With HISS, we obtain for missing O atom near the interface of amorphous ZrO₂ with amorphous Al₂O₃ (0.6 Å into the amorphous ZrO2 from interface 1, total charge 0, reaction: the O vacancy + H2 → 2 H on its cations) (remark: one path at one site in one model; the H2 is bound to the site; an end point may not be fully relaxed; the start is hardly a minimum; not checked against measurements) an energy of the initial state relative to the neutral site alone and H2 in the gas of 0.54 eV. With DFT-LDA, we obtain for antipolar orthorhombic (Pbca) Hf0.75Zr0.25O2 with Mg on 3.12% of the cation sites and compensating vacancies on 1.56% of the O sites (stress-free, one quasi-random Hf23Zr8MgO63 cell) (remark: not checked against measurements) an energy relative to the polar Pca21 phase of -16.2 meV per formula unit. With G0W0 from r²SCAN + r²SCAN relaxation energies, we obtain for a Nb substitutional on Zn in Zn₄SeS₃ (P-43m, cubic) (an ordered alloy) (remark: less sure for a partly filled d or f shell; an unsure finite-size correction; the host's gap may be too narrow; not converged with the cell's size; not checked against measurements) a transition level above valence band (+3/+2) of 0.57 eV. With LAK on r²SCAN geometries, we obtain for an O atom (bonded to 2 Ga and 1 Zn; 2.78 Å from the defect) at an O vacancy (charge 0; the missing O was bonded to 2 Ga and 1 Zn; nearest metals Ga at 1.5 Å, Ga at 1.6 Å, Zn at 3.3 Å, Ga at 3.3 Å and Ga at 3.5 Å) in amorphous ternary oxide containing gallium and zinc in a mole ratio of 2 to 1 (remark: such values missed their lab check; a learned potential made the glass) a quadrupole coupling C_Q of ¹⁷O of 5.10 MHz.